Ca3CoB (P4/nmm) was studied in r²SCAN, where its magnetic moment equals 0.00 μB per atom.
LaPtSb2 (P4/nmm) was studied in r²SCAN, where its magnetic moment equals 0.00 μB per atom.
tetragonal TcSBr (I-4m2, No. 119) was studied in r2SCAN+rVV10, where its magnetic moment equals 0.00 μB per atom.
Within r²SCAN, monoclinic CaCd(SeO3)2 (P21/c, No. 14) is found to have a magnetic moment of 0.00 μB per atom.
MnUN2 (Pmmn) was studied in r²SCAN, where its magnetic moment equals 0.00 μB per atom.
Within r²SCAN, CsCl-type PtAl is found to have a magnetic moment of 0.00 μB per atom.
Within PBE, triclinic Na4NbO4Cl (P-1, No. 2) is found to have a magnetic moment of 0.00 μB per atom.
hexagonal Ba4Sb2O9 (P63/mmc, No. 194) was studied in r²SCAN, where its magnetic moment equals 0.00 μB per atom.
triclinic Cs4PbO4 (P-1, No. 2) was studied in r²SCAN, where its magnetic moment equals 0.00 μB per atom.
Within r²SCAN, tetragonal Lu3Y12Ni2 (I4/mmm, No. 139) is found to have a magnetic moment of 0.03 μB per atom.
Within r²SCAN, rhombohedral ScZr2CS2 (R-3m, No. 166) is found to have a magnetic moment of 0.00 μB per atom.
La2Ni5C3 (P4/mbm) was studied in r2SCAN+rVV10, where its magnetic moment equals 0.00 μB per atom.
Within r²SCAN, O1-CoO2 is found to have a magnetic moment of 0.00 μB per atom.
NaMg2GaS4 (I-42m) was studied in r²SCAN, where its magnetic moment equals 0.00 μB per atom.
YPtAs-type BaPtAs (P63/mmc) was studied in r²SCAN, where its magnetic moment equals 0.00 μB per atom.
TlZnVO4 (Cc) was studied in r²SCAN, where its magnetic moment equals 0.00 μB per atom.